First-principles data

| formula | space group | case | functional | remark | result |
|---|---|---|---|---|---|
| Pd2AgZn6 intermetallic | P-62m, hexagonal | (10-10) face, film 19.2 angstroms in thickness | r2SCAN+SOC | doubtful: it includes the strain energy of another functional's geometry | surface energy 1.24 J/m^2 |
| Hf2Cr3Si | P63/mmc | Ge substituting for Si, 16.7% Ge | DFT-HSE06 | - | mean density of states in a window of roughly ±0.4 eV centred on EF 0.646 states/eV per atom |
| indium gallium antimonide (InGa7Sb8) | Pmm2, orthorhombic | neutral point defect Li_{i}, 32-atom supercell, elemental reference states | DFT-HSE06 | doubtful: it includes the strain energy of another functional's geometry | ΔEf 0.25 eV |
| Rb2GeAs2 | Ibam, orthorhombic | neutral point defect Rb_{i}, 30-atom supercell, elemental reference states | MACE-MPA-0 (machine-learned potential) | - | ΔEf 0.65 eV |
| Mn2Hg5 | P4/mbm | (100) surface, 4.9 Å film | r2SCAN+rVV10 | - | mean density of states in a window of roughly ±0.2 eV centred on EF 0.449 states/eV per atom; largest local spin magnetic moment μ_spin 4.358 Bohr magnetons |
| MnPd2Ga intermetallic | - | film, in (100) orientation,, ~8 Å thick ({110} of the parent tetragonal lattice), outermost Ga replaced by Al | DFT-PBEsol | - | mean NN distance 2.618 Å; distance between the outermost atomic planes 6.095 Å; nearest-neighbour distance from a substitution site to the rest of the slab 2.580 Å |
| TiNb2Mo5 intermetallic | I4/mmm, tetragonal | - | DFT-r2SCAN | - | cell length a 6.368 Å; unit cell dimension c 6.368 Å |
| scheelite-type barium tungstate | I4_1/a, tetragonal | point defect Bi_{Ba}, 1 of 4 replaced | TASK | - | total spin magnetic moment of the cell 1 Bohr magnetons; largest local spin magnetic moment μ_spin 0.489 Bohr magnetons |
| hafnium platinum germanide (Hf2PtGe2) | C2/m, monoclinic | (010) face, film 6.1 angstroms in thickness | DFT-HSE06 | - | calculated E_gap 0.00 eV |
| yttrium tin nitride (Y6Sn3N2) | I4/mmm, tetragonal | - | MS-B86bl | - | calculated E_gap 0.00 eV |
| Zr4NiCu intermetallic | P4/mcc, tetragonal | (101) face, film 4.0 angstroms in thickness | DFT-r2SCAN | - | mean density of states in a window of roughly ±0.2 eV centred on EF 1.187 states/eV per atom |
| D019 MoCo3 | - | point defect Ca_{Co}, 1 of 18 replaced | DFT-PBEsol | - | cell length a 5.111 Å; unit cell dimension c 4.102 Å; mean dopant–neighbour distance over the 12 closest atoms 2.649 Å; ΔV_atom/V_atom 4.436 % |
| Ca2BiSb | R3m | (11-20) surface, 4.9 Å film | DFT-HSE06 | - | electron affinity 3.42 eV |
| Ca2Pt3InGa4 intermetallic | C222, orthorhombic | point defect Ge_{Ga} (site 1 of 3), 1 of 12 replaced | optB88-vdW | - | mean density of states in a window of roughly ±0.4 eV centred on EF 0.453 states/eV per atom |
| niobium palladium silicide (Nb2PdSi2) | P4/mbm, tetragonal | (100) face, film 19.1 angstroms in thickness | vdW-DF2 | - | work function Φ 4.12 eV |
| Fe3Co2 | P4/mmm | - | EAM (force field) | - | volume per atom 11.4 Å^3/atom |